4H-SiC [P63mc], P on Si's site next to a vacancy of C, on the hexagonal site of Si and the quasi-cubic site of C, net spin 1 μB at charge 0 and 0 μB at charge -1 | DD-r2SCAN (remark: such values missed their lab check) | PL FWHM (0 K, hole capture, initial charge -1): 0.36 eV
baddeleyite-type hafnium oxide, Sn-for-Hf substitution paired with a Li interstitial, net spin moment: 0 μB for charge +1, 1 μB for charge 0 | DD-r2SCAN (remark: one charge is never the lowest (negative U); the host also self-traps holes; such values missed their lab check) | PL FWHM (0 K, hole capture, initial charge 0): 0.61 eV
diamond cubic Si [Fd-3m], Bi on Si's site next to interstitial Ni, net spin 0 μB at charge +1 and 1 μB at charge 0 | DD-r2SCAN (remark: the pair isn't bound at some charges; such values missed their lab check) | emission linewidth at 0 K for electron capture by the +1 charge state: 0.05 eV | PL FWHM (0 K, hole capture, initial charge 0): 0.06 eV
wurtzite GaN [P63mc], Li on Ga's site next to Zn on Ga's site, net spin 2 μB at charge +1 and 1 μB at charge 0 | HISS (remark: such values missed their lab check) | emission linewidth at 0 K for electron capture by the +1 charge state: 0.54 eV